Computed values

| Formula | Symmetry | Case | Method | Cleavage energy [J/m2] |
|---|---|---|---|---|
| GeI2 | P-3m1 | sheet, 1 layer | rev-vdW-DF2 | 0.21 |
| PbAt2 | P63mc, no. 186 | freestanding sheet, 4 layers | rVV10 | 0.30 |
| CoTe | P4/nmm, no. 129 | freestanding sheet, 1 layer | rVV10 | 0.63 |
| ordered WS1.5Te0.5 | C2/m, no. 12 | freestanding sheet, 2 layers | r2SCAN+D3(BJ) | 0.50 |
| Pt3Se4Te2 | Cm, no. 8 | freestanding sheet, 2 layers | r2SCAN+D3(BJ)-ATM | 0.40 |
| MgTe | R-3m, no. 166 | freestanding sheet, 2 layers | PET-MAD-S 1.6+D3(BJ) (machine-learned potential) | 0.20 |
| BSe | Fmm2, no. 42 | freestanding sheet, 2 layers | r2SCAN+D3(BJ) | 0.29 |
| Ca2CdI6 | C2/m | sheet, 2 layers | r2SCAN+D3(BJ)-ATM | 0.15 |
| Hf2TiSe4Te2 | C2/m, no. 12 | freestanding sheet, 2 layers | r2SCAN+D3(BJ) | 0.37 |
| MnGeS4 | C2/m, no. 12 | freestanding sheet, 1 layer | DFT (LDA) | 0.32 |
| PtOF2 | Pca21, no. 29 | freestanding sheet, 1 layer | HSE06+D3 | 0.23 |
| H2Cd2O3 | P-3m1 | sheet, 1 layer | rVV10 | 0.48 |